First-principles data

formula, case, method, remark, q_Bader of the reacting O atom at the transition state [e], q_Bader of the reacting Ru atom at the transition state [e], q_Bader of the reacting C atom at the transition state [e]
bare C54-TiSi2(001), "reaction [C2H3O2]* + Ru(tmm)(CO)3 → [C2H3O2]Ru(tmm)(CO)2* + CO (Ru(tmm)(CO)3 = tricarbonyl(trimethylenemethane)ruthenium) at a full inhibitor layer of acetic acid (bound by AcOH → C2H3O2* + H*; 3.2 per nm²), 1.57 nm² cell", r2SCAN+rVV10, the slab has a lower form, -1.16, 0.87, 1.14